| crystal | space group | case | theory | grain-interior phonon thermal conductivity parallel to a at 100 nm grain size [W/(m·K)] | lattice contribution to the thermal conductivity along b within one grain of size 100 nm [W/(m·K)] | κL ∥ c (within one 100 nm grain) [W/(m·K)] |
|---|---|---|---|---|---|---|
| AlVAsO6 | P42nm | at 600 K | r²SCAN+U | 7.2 | 7.2 | 8.0 |
| MgRu2O6 | P-31m | at 300 K | r2SCAN | 4.3 | 4.3 | 2.6 |
| monoclinic GeAsP | C2 | T/K = 300 | r²SCAN+rVV10 | 2.1 | 7.6 | 7.2 |
| monoclinic AgZnGaS3 | Cm | T/K = 300 | r2SCAN | 1.3 | 2.5 | 1.2 |
| 2H-copper(I) gallium oxide | P6_3/mmc | T/K = 300 | r2SCAN | 12 | 12 | 20 |
| tetragonal BaY2PtO5 | P4/mbm | T/K = 600 | r2SCAN | 1.6 | 1.6 | 2.2 |
| rhombohedral Ca2AgRuO6 | R3 | T/K = 300 | r2SCAN | 2.8 | 2.8 | 2.5 |
| Na2BeB2O5 | C2/c | at 300 K | r2SCAN | 3.0 | 2.9 | 2.1 |
| orthorhombic BaCaSn | Pnma | T/K = 300 | r2SCAN | 1.1 | 1.3 | 1.1 |
| α-cobalt(II) metavanadate | C2/m | T/K = 300 | r²SCAN+U | 3.2 | 5.8 | 3.2 |
| monoclinic gadolinium disilicate (Gd2Si2O7) | P2_1/c | T/K = 300 | r2SCAN | 2.1 | 2.4 | 2.2 |
| orthorhombic Ba2FeS3 | Pnma | T/K = 300 | r²SCAN+rVV10 | 1.6 | 2.4 | 1.4 |
| tetragonal PbVO3 | P4mm | T/K = 300 | r²SCAN+U | 7.5 | 7.5 | 3.9 |
| Mn3(BO3)2 | Pnnm | at 600 K | r²SCAN+U | 2.1 | 2.2 | 1.9 |
| K2Li2USe4 | C2/m | at 300 K | r²SCAN+rVV10 | 1.4 | 2.7 | 0.85 |
| trigonal V2O2(CN2) | P-3m1 | T/K = 600 | r2SCAN | 4.3 | 4.3 | 3.7 |